Calculated properties

When an In atom (with a share of the trapped electrons; neighbours O at 2.10, 2.30 and 2.33 Å; nearest metal Zn at 2.58 Å; 3.13 Å from the defect) at interstitial H (charge -1; as a hydroxyl; nearest metals Zn at 2.3 Å, Zn at 2.4 Å, Zn at 2.5 Å, In at 2.8 Å and Zn at 3.0 Å) in amorphous ternary oxide containing indium and zinc in a mole ratio of 1 to 2 is calculated with HSE06 ΔSCF on r2SCAN geometries (remark: not checked against measurements; a learned potential made the glass; metals trap two of the electrons, and in HSE06 such forms are almost never as stable as charge +1; without the cell's charged background, about 0.2 eV higher per unit of positive charge), the In 3d core-level shift (CLS) from the mean In binding energy in the pristine film is -0.02 eV.